Within r2SCAN, the (01-12) surface of Ti2AlC (R3m) (ending in Al over Ti and, on the other side, ending in Ti over C, Ti and Al) is found to have a mean specific surface energy of 2.03 J/m^2 and a mean surface stress (f_xx + f_yy)/2 (tension positive) of 0.3 N/m. the HfFe4Al8(100) surface (I4/mmm, #139) (HfAl4-terminated, with Al beneath and, on the other side, Al-terminated, with Al and 4 Fe beneath) was studied in r2SCAN, where its mean specific surface energy equals 1.76 J/m^2 and its mean surface stress (f_xx + f_yy)/2 (tension positive) equals 1.7 N/m. A (100) slab of jacobsite (MnFe2O4) (terminated by half a plane of Mn, with 2 O beneath) was studied in r²SCAN+U, where its mean specific surface energy equals 1.27 J/m^2 and its mean surface stress (f_xx + f_yy)/2 (tension positive) equals 1.1 N/m. the NbFeGe(011) surface (Amm2, #38) (terminated by half a plane of Fe, with NbFeGe beneath and, on the other side, terminated by half a plane of Fe, with Ge beneath) was studied in r2SCAN, where its mean specific surface energy equals 2.20 J/m^2 and its mean surface stress (f_xx + f_yy)/2 (tension positive) equals 1.5 N/m. Within r2SCAN, the Zn3Mn3O8(11-1) surface (C2/m, #12) (Mn2O4-terminated, with Zn beneath and, on the other side, Zn-terminated, with 2 O beneath) is found to have a mean specific surface energy of 1.00 J/m^2 and a mean surface stress (f_xx + f_yy)/2 (tension positive) of 1.9 N/m. Within r2SCAN, the Pt4AlSi3(011) surface (Pm, #6) (terminated by 2 Si, with 2 Pt beneath and, on the other side, AlSi-terminated, with 2 Pt beneath) is found to have a mean specific surface energy of 1.43 J/m^2 and a mean surface stress (f_xx + f_yy)/2 (tension positive) of 0.2 N/m. Within r2SCAN, the Sm3IrO7(12-1) surface (Pm, #6) (O-terminated, with O and O beneath) is found to have a mean specific surface energy of 1.14 J/m^2 and a mean surface stress (f_xx + f_yy)/2 (tension positive) of 1.4 N/m. the ordered CuAlTe1.5Se0.5(110) surface (C2, #5) (Cu-terminated, with Te beneath and, on the other side, Te-terminated, with Al beneath) was studied in r²SCAN+rVV10, where its mean specific surface energy equals 0.55 J/m^2 and its mean surface stress (f_xx + f_yy)/2 (tension positive) equals 0.4 N/m. the Ba3Sc4O9(01-12) surface (R-3m, #166) (BaO-terminated, with O beneath and, on the other side, O-terminated, with Ba beneath) was studied in r2SCAN, where its mean specific surface energy equals 0.94 J/m^2 and its mean surface stress (f_xx + f_yy)/2 (tension positive) equals 1.3 N/m. the BaRhGe3(101) surface (I4mm, #107) (terminated by half a plane of Ba, with Ge and Rh beneath and, on the other side, terminated by half a plane of Ba, with Ge and Ge beneath) was studied in r2SCAN, where its mean specific surface energy equals 0.94 J/m^2 and its mean surface stress (f_xx + f_yy)/2 (tension positive) equals 1.8 N/m. the W6Fe7(10-11) surface (R-3m, #166) (W-terminated, with 2 Fe beneath and, on the other side, W-terminated, with Fe beneath) was studied in r2SCAN, where its mean specific surface energy equals 3.15 J/m^2 and its mean surface stress (f_xx + f_yy)/2 (tension positive) equals 2.0 N/m. the ordered W0.75Mo0.25Se2(0001) surface (P-6m2, #187) (Se-terminated, with W, Se, Se and Mo beneath and, on the other side, Se-terminated, with W, Se, Se, W, Se, Se and Mo beneath) was studied in r²SCAN+rVV10, where its mean specific surface energy equals 0.20 J/m^2, its cleavage energy equals 24.7 meV/Å^2 and its mean surface stress (f_xx + f_yy)/2 (tension positive) equals 0.0 N/m.